GaAs, Mo interstitial migration, path: the lowest for long-range travel, charge +2; DFT (PBEsol) (remark: a change of spin could lower the barrier; the same calculation in r2SCAN missed its lab check); minimum eigenvalue of ΔPij = Pij(saddle) − ⟨Pij(ground state)⟩, averaged over orientations, P being the elastic dipole tensor (positive for expansion) 4.7 eV; middle principal value of the elastic dipole difference between the transition state and the orientational average of the ground state, positive for expansion 7.0 eV; largest eigenvalue of ΔPij = Pij(saddle) − ⟨Pij(ground state)⟩ averaged over orientations (positive for lattice expansion) 8.8 eV
Al(CH3)2Cl + (CH3)3CNH2 → Al((CH3)3CNH)(CH3)2 + HCl (protonolysis, gas phase); ωB97X-D3(BJ); ΔSr(T = 298 K, P = 1 bar) -35.9 J/(mol K); zero-point vibrational energy contribution to the heat of reaction -11.1 kJ mol⁻¹
substitutional Nb on the Ti site in amorphous Ru50Ti50, mean over sites; PBEsol on r2SCAN geometries (remark: the same calculation in r2SCAN missed its lab check; a learned potential made the glass; only 1 site gave a value; sites were chosen for an easy hop of the host's atom); vacancy-assisted diffusion activation energy measured from the Ti self-diffusion value (difference of migration barriers, less the binding to the vacancy) 0.18 eV
single He atom inserted into amorphous Ru50Ta50, mean over cells, without zero-point energy; RPBE on rescaled r2SCAN geometries (remark: not checked against measurements; a site's energy may be too low, if the glass itself settled; a learned potential made the glass); solution energy at the most stable site per atom, from He gas 2.78 eV
the reaction MoH2Cp2* → MoH2(Cp)* + (Cp)* on Mo(110) precovered with 11.4 O per nm², 1.75 nm² cell; RPBE//rev-vdW-DF2 (remark: the layer has a lower arrangement that the search missed; the barrier may be far too high, as the path may not begin at the reactant's lowest pose; the saddle has no imaginary mode on a rigid slab; the layer rearranges into a higher form than its reference, and a lower one may exist); transition-state energy relative to the gas-phase reactant 1.09 eV
a free-standing (010) film of 6 cation layers cut from non-polar orthorhombic (Pbcn) HfO2, indexed on a 4.9 × 5.7 × 5.2 Å cell, with 2 H2O taken up on each face per 25 Å² cell; r2SCAN+rVV10 (remark: not checked against measurements; it may have no barrier to the lower form; only metastable); energy with respect to the bulk monoclinic (P21/c) phase and isolated H2O at 0 K 94.4 meV per cation; ΔE above the lowest-energy configuration found for the same film 47 meV per cation
H-terminated Ge(100)-(2×1) (one H per dimer atom), etch step (*Ge)2(*GeH)Ge(OH) + H2O(g) + H2O(g) → (*Ge)2Ge(OH)2 + *GeH2 + H2O(g) (H2O breaking the Ge-Ge dimer bond, with a second H2O as the proton's relay), 1.28 nm² cell; r2SCAN+rVV10; ZPE(TS) − ZPE(adsorbed reactant) -0.15 eV; zero-point vibrational energy (ZPVE) contribution to the transition state energy relative to isolated reactants 0.05 eV; zero-point contribution to the pre-reaction co-adsorption energy of the two molecules 0.20 eV; zero-point correction ΔE_ZPE to the energy of reaction from isolated reactants to isolated products -0.01 eV
wurtzite GaN with Sr on 4.17% of the cation sites and Si on 4.17% of the cation sites, stress-free, one quasi-random Ga44Sr2Si2N48 cell, uniform polarization reversal through the layered hexagonal structure; DFT (PBEsol) (remark: the same calculation in r2SCAN+rVV10 missed its lab check; real films switch at far lower fields); intrinsic coercive field from the maximum slope of the switching path, forward 42.0 MV/cm; backward intrinsic coercive field (maximum-slope estimate from the switching path) 42.7 MV/cm
amorphous In-Ga-Zn oxide (In:Ga:Zn = 2:1:2), In atom (bonded to 4 O; to 5 O without the defect; 2.60 Å from the defect) at an O vacancy (charge +2; the missing O was bonded to 2 In, 1 Ga and 1 Zn; nearest metals Zn at 2.0 Å, Ga at 2.5 Å, In at 2.6 Å, In at 2.7 Å and Ga at 2.8 Å); r2SCAN meta-GGA (remark: not checked against measurements; a learned potential made the glass; without the cell's charged background, about 0.2 eV higher per unit of positive charge; with the core hole its sign may differ); initial-state contribution to the In 1s binding energy shift from the average over In atoms in the defect-free film 0.72 eV; In 1s binding energy shift in the initial-state approximation, relative to the same atom without the defect 0.48 eV
hydroxylated α-cristobalite SiO2(101) (single silanols, 4.9 OH/nm²), band of the Si-O stretch of O bonded to Si and Y (the higher in wavenumber of 2 such; one mode per cell) at the reacting site before the step Y-O-H* + HfCl4 → Y-O-HfCl3* + HCl (earlier: YCp3 binds at O-H and loses Cp as CpH, then H2O replaces the grafted group's Cp with OH, releasing CpH (twice)), 1.6 nm² cell; r2SCAN+rVV10 (remark: such values missed their lab check in r2SCAN+rVV10; one OH had gained or lost an atom beforehand, which the equation doesn't show; noisy force constants); harmonic vibrational frequency 1090 cm-1; harmonic frequency with H replaced by D 1087 cm-1
hydrogenated amorphous silicon, with 10% H (modelled as H12Si108), reaction Si-Si + H2S → Si-SH + H-Si of one molecule with one Si-Si bond, at one 2.29 Å bond picked as typical, with the attacked Si bonded to 1 H and 3 Si, and the leaving Si to 4 Si at angles of 103°, 113° and 123° to the bond, before the molecule comes; r2SCAN+rVV10 (remark: a learned potential made the glass); QTAIM charge of the attacked Si center 0.36 e; atoms-in-molecules (AIM) net charge of the leaving silicon -0.02 e
amorphous In-Ga-Zn oxide (In:Ga:Zn = 10:1:1), O atom (bonded to 4 In; 2.53 Å from the defect) at an O vacancy (charge +2; the missing O was bonded to 2 In and 1 Ga; nearest metals Ga at 1.3 Å, In at 2.4 Å, In at 2.5 Å, Zn at 2.9 Å and In at 3.3 Å); r2SCAN meta-GGA (remark: not checked against measurements; a learned potential made the glass; includes a lasting rearrangement of the glass; without the cell's charged background, about 0.2 eV higher per unit of positive charge; with the core hole its sign may differ); initial-state contribution to the O 1s binding energy shift from the average over O atoms in the defect-free film -0.41 eV; O 1s binding energy shift in the initial-state approximation, relative to the same atom without the defect 0.11 eV
rutile TiO2 (P42/mnm), Ni on Ti's site, charge -2, spin 1, about D2h symmetry, nucleus: Ti with 6 O at 1.87 to 2.00 Å, 3.54 Å from the atom with the most spin, mean of 4 alike; DD-PBE0 on HSE06 geometries (remark: hardly checked against measurements for such a metal); ⁴⁷Ti isotropic hyperfine coupling constant 0.34 MHz; dipolar hyperfine constant T for ⁴⁷Ti (A∥ = a_iso + 2T) 0.17 MHz
amorphous Ga-Zn oxide (Ga:Zn = 1:2), Zn atom (neighbours O at 1.95, 2.00 and 2.32 Å; H at 1.56 Å; nearest metal Zn at 2.77 Å; 1.56 Å from the defect) at an O vacancy holding one H (charge -1; as H on metal; the missing O was bonded to 1 Ga and 2 Zn; nearest metals Zn at 1.5 Å, Ga at 1.6 Å, Zn at 1.9 Å, Ga at 3.2 Å and Zn at 3.2 Å); LAK on r2SCAN geometries (remark: such values missed their lab check; a learned potential made the glass; metals trap two of the electrons, and in HSE06 such forms are almost never as stable as charge +1; the sign means little, as η is near 1); ⁶⁷Zn NMR quadrupolar coupling parameter C_Q 36.3 MHz; asymmetry parameter η of the electric field gradient tensor 0.97
one Al adatom on the H-saturated 4H-SiC(0001) surface, a single H on each topmost Si atom; transition-state theory on PBEsol (remark: the same calculation in r2SCAN+rVV10 missed its lab check on barriers; the prefactor is assumed, and may be tenfold off; only a scale, as the barrier is under 3 kT); per-path rate constant for hopping in the lowest-barrier direction at 25 °C 4.6e+11 s⁻¹; per-path rate constant for hopping in the lowest-barrier direction at 100 °C 9.7e+11 s⁻¹; per-path rate constant for hopping in the lowest-barrier direction at 250 °C 2.5e+12 s⁻¹; per-path rate constant for hopping in the lowest-barrier direction at 400 °C 4.4e+12 s⁻¹
monoclinic ZrO2 (P21/c), Mo substituting for Zr, charge +1, spin 1/2, about C1 symmetry, nucleus: O with 1 Mo at 2.03 Å and 3 Zr at 2.20 to 2.33 Å, 2.03 Å from the atom with the most spin; DD-PBE0 on HSE06 geometries; ¹⁷O Fermi contact term 0.94 MHz; anisotropic ¹⁷O hyperfine coupling constant b (A∥ = a + 2b) -3.78 MHz; ¹⁷O NQCC -2.67 MHz; net unpaired spin inside the atomic Voronoi polyhedron 0.018 electrons
interstitial N in the subsurface of Co/Si-terminated CoSi(100), 1.3 N atoms/nm², most stable site 2.15 to 4.3 Å deep; RPBE on rescaled rev-vdW-DF2 geometries (remark: the same calculation in rev-vdW-DF2 missed its lab check on pure metals); energy relative to adsorbed N 2.38 eV
AlN(0001) slab with three F adatoms per four first-layer Al atoms, surface F atom (bonded to Al; level with the adsorbate-free surface's top heavy atom; one of 3 alike) beside intact adsorbed ZrCl4, coverage 1.00 per nm²; r2SCAN+rVV10 (remark: the slab has an unscreened polarization field; a bond of the surface opens); F–Al bond length 1.65 Å
reactant complex (RC) for the abstraction Ga(C2H5)3(g) + Cl(g) → Ga(C2H4)(C2H5)2(g) + HCl(g), doublet; ωB97X-D3(BJ); carbon–hydrogen distance for the bond that the reaction cleaves 1.10 Å; Mayer bond index of the C-H bond that the reaction cleaves 0.97; chlorine–hydrogen distance for the bond that the reaction forms 3.19 Å; Mayer bond order for the chlorine–hydrogen bond established in the course of the reaction 0.00
amorphous In-Ga-Zn oxide (In:Ga:Zn = 3:1:1), O atom (of a hydroxyl; neighbours Ga at 1.99 Å (which has 6 O), In at 2.21 Å (5 O), In at 2.51 Å (6 O); H at 0.982 Å; 0.98 Å from the defect) at interstitial H (charge +1; as a hydroxyl; nearest metals Ga at 2.4 Å, In at 2.6 Å, In at 2.7 Å, Zn at 2.8 Å and In at 3.0 Å); r2SCAN with a full core hole (remark: such values missed their lab check; a learned potential made the glass); O K-edge onset energy relative to that of the same atom in the defect-free cell 1.93 eV; shift of the intensity-weighted mean energy of the O K-edge absorption vs. the same atom with the defect absent 0.79 eV
interstitial H atom close to the interface of amorphous HfO2 with single-layer WS2, 0.4 Å into the monolayer WS2 from interface 1, bonded to 1 O at charge +1, bonded to 1 Hf at charge -1; TASK (remark: one site in one model; its depth differs with its charge; the same calculation in HSE06 missed its lab check); Hubbard U of the defect level, U_eff, with q = 0 as the middle charge state -3.29 eV
Al(C2H5)Cl* dissociation to Al(C2H5)* + Cl* on the RuAl(110) surface exposing both Al and Ru; harmonic transition-state theory on r2SCAN+rVV10//rev-vdW-DF2 (remark: the same calculation in rev-vdW-DF2 missed its lab check on barriers; the slab's lower magnetic state isn't used); log₁₀ of the forward rate constant kf (s⁻¹) at 200 °C 11.4; log₁₀ of the forward rate constant kf (s⁻¹) at 300 °C 11.7; log₁₀ of the forward rate constant kf (s⁻¹) at 400 °C 11.9; log10 of the site-normalized backward rate constant in s⁻¹ at unit coverages, 300 °C 11.0
O interstitial near the interfaces of a HfO2/SiO2/Si(110) gate stack, 0.0 Å into the amorphous SiO2 from interface 1, the upper (110) face of Si against SiO2, bonded to 2 Si at charge +2, bonded to 2 Si at charge 0, Fermi level at the VBM of Si, against O2 molecules; r2SCAN meta-GGA (remark: one site in one model; its rebonding leaves an atom further out short of a bond; a charge may be bound only by the small cell; not checked against measurements); ΔEf, charge state +2 -2.47 eV
hydroxylated α-Al2O3(0001), with 15.3 bridging OH per nm², Al atom (bonded to 3 H and N, and to O of the surface) of intact adsorbed AlH3(NMe3), coverage 0.73 per nm²; r2SCAN ΔSCF on r2SCAN+rVV10 geometries (remark: not checked against measurements); core-level Al 2p3/2 binding-energy shift (relative to Al bonded to 3 H and N in gaseous AlH3(NMe3)) -1.08 eV; initial-state part of the Al 2p3/2 shift (relative to Al bonded to 3 H and N in gaseous AlH3(NMe3)) 0.07 eV; final-state (screening) part of the Al 2p3/2 shift (relative to Al bonded to 3 H and N in gaseous AlH3(NMe3)) -1.15 eV
non-crystalline In2O3, In atom (bonded to 6 O at 2.10 to 2.35 Å), defect-free, quenched sample 6; LAK on r2SCAN geometries (remark: such values missed their lab check, which had only other elements; a learned potential made the glass); quadrupole coupling constant C_Q of ¹¹⁵In 172 MHz
InP, pair made of Cd substituting for In and Si substituting for In, charge 0, Cs symmetry, local vibrational mode: the 2nd highest of 8 found about its light atoms; r2SCAN meta-GGA (remark: further local modes may be missing); isotopic shift Δν in the harmonic approximation (³⁰Si relative to ²⁸Si at the Si atom of the defect) -7.9 cm-1
β-phase Ga2O3 (C2/m) at a doping level of 3.2×10²¹ cm⁻³ (Re substituting for 8.33% of the Ga atoms), periodic array of neutral dopants, site beside 6 O, at the undoped r2SCAN lattice, no spin-orbit coupling; LAK on r2SCAN geometries (remark: not checked against measurements); calculated undoped host band gap 3.246 eV
reaction PtCl2(CO)2* → PtCl2(CO)* + CO* on Si-terminated PtSi(011) (axes b < a < c) precovered with 2.5 H per nm², 1.58 nm² cell; harmonic transition-state theory on RPBE//rev-vdW-DF2 (remark: a pose with a barely broken bond is lower; an adsorbed state may be short-lived; it may split as it lands; a lower path, on which other bonds change too, may exist; may be too fast, as any rise to the separated fragments isn't counted); log₁₀ of the forward rate constant kf (s⁻¹) at 200 °C 10.7; log₁₀ of the forward rate constant kf (s⁻¹) at 300 °C 11.3; log₁₀ of the forward rate constant kf (s⁻¹) at 400 °C 11.6
TiSi (Pnma), dissolved Rh, rich limits set by the pure elements or spontaneous vacancies, ignoring other compounds; RPBE on r2SCAN geometries (remark: the same calculation in r2SCAN missed its lab check); activation energy for Ti-vacancy-mediated diffusion at equilibrium under Ti-rich conditions, referenced to the most stable site 7.59 eV; equilibrium activation energy Q for diffusion via Ti vacancies in the Si-rich limit, measured from its lowest-energy site 4.24 eV
H3PO4-assisted Si-O hydrolysis step in aqueous etching of SiGe (modeled by the SiH2(GeH3)-OH cluster), 3 further explicit waters, etchant at 1 mol/L, associative path; ωB97M-V/SMD//B3LYP-D4 (remark: this method missed its lab check); ΔG‡ component at 25 °C from the electronic energy in vacuum 1.2 kJ mol⁻¹; implicit solvation contribution to the free energy barrier at 25 °C -8.3 kJ mol⁻¹; ΔZPVE term in ΔG‡ (25 °C) 13.4 kJ mol⁻¹; thermal correction to ΔH‡ at 25 °C (ZPE not included) 0.4 kJ mol⁻¹; −TΔ‡S (25 °C) 52.3 kJ mol⁻¹
surface reaction IrH(CO)4(ads) + O(ads) → IrH(CO)3(ads) + CO2(ads) on Ir(111) bearing 7.4 preadsorbed O per nm², 1.61 nm² cell; r2SCAN+rVV10//rev-vdW-DF2 (remark: the same calculation in rev-vdW-DF2 missed its lab check on clean surfaces' barriers; an adsorbed state may be short-lived; the barrier may be too low, as DFT didn't follow the whole path; DFT didn't follow the whole path; an earlier saddle may be higher); energy barrier measured from the isolated adsorbed reactants 0.63 eV
non-crystalline InGaZnO4, O atom (bonded to 3 In and 1 Ga; 3.45 Å from the defect) at an O vacancy holding one H (charge -1; as H on metal; the missing O was bonded to 1 In, 2 Ga and 1 Zn; nearest metals Zn at 1.9 Å, Ga at 1.9 Å, In at 2.5 Å, Ga at 2.9 Å and Ga at 3.1 Å); r2SCAN meta-GGA (remark: not checked against measurements; a learned potential made the glass; it may ionize in a larger cell; metals trap two of the electrons, and in HSE06 such forms are almost never as stable as charge +1; includes a lasting rearrangement of the glass; without the cell's charged background, about 0.2 eV higher per unit of positive charge; with the core hole its sign may differ); initial-state contribution to the O 1s binding energy shift from the average over O atoms in the defect-free film -0.52 eV; O 1s binding energy shift in the initial-state approximation, relative to the same atom without the defect -0.35 eV